Ru₃Nb₂Mg(10-13) surface (space group P-3m1, trigonal) was studied in r2SCAN meta-GGA, where its specific surface energy equals 2.55 J/m².
C6I6 (space group P21/c) was studied in HSE06 hybrid DFT, where its calculated minimum direct energy gap equals 2.11 eV.
BiPt₂La₄ (space group Cmcm, orthorhombic) was studied in r2SCAN meta-GGA, where its bulk modulus B equals 58 GPa.
MgFeTiP₃O₁₂(11-20) surface (space group R3c, rhombohedral) was studied in r2SCAN+U, where its specific surface energy equals 1.20 J/m².
Within r2SCAN+rVV10, Pt₂Mg₅K(001) surface (space group Immm, orthorhombic) is found to have a WF of 2.81 eV.
Within r2SCAN meta-GGA, Wadsley–Roth VNb₉O₂₅(110) surface is found to have a specific surface energy of 0.90 J/m².
Within r2SCAN+rVV10, alpha-diniobium carbide(212) surface (space group Pnma, orthorhombic) is found to have a specific surface energy of 3.36 J/m².
Tl₂Pd(110) surface (space group I4/mcm, tetragonal) was studied in r2SCAN meta-GGA, where its WF equals 3.75 eV.
B33 PtHf(110) surface was studied in r2SCAN+rVV10, where its specific surface energy equals 2.30 J/m².
NaYSn2O6 (space group P21/c) (no spin) was studied in r2SCAN+U, where its mean atomic volume equals 15.5 A^3/atom.
Within HSE06 hybrid DFT, Ca₄As₂S (space group I4/mmm, tetragonal) is found to have a calculated bandgap energy of 1.33 eV.
Within the study of doping limits (r2SCAN, against HSE06's band edges), ordered Mg₀.₄Cd₀.₂Zn₀.₄S (space group I-4m2, tetragonal) is found to have a CBM energy minus n-type Fermi-level pinning energy of -0.06 eV, an E_F − E_V at the p-type doping limit of 0.16 eV and a max(n-type doping limit below CBM, p-type doping limit above VBM) of 0.16 eV.
IrMoTa₂ (space group Fm-3m, cubic) was studied in r2SCAN meta-GGA, where its magnetic moment per atom equals 0.00 μ_B/atom.
The (101) surface of ScRhAl (space group Pnma) was studied in r2SCAN meta-GGA, where its specific surface energy equals 1.58 J/m².
V₃KO₇ (space group Pmmn, orthorhombic) was studied in r2SCAN+U, where its density ρ equals 3.08 g/cm³ and its formation energy with respect to competing phases equals 40 meV/atom.
Substitutional vanadium on the titanium site in wurtzite-derived zinc titanium nitride was studied in the study of a defect (r2SCAN, against HSE06's band edges), where its defect formation energy E_f (E_F at midgap, most favorable chemical potentials) equals 0.02 eV.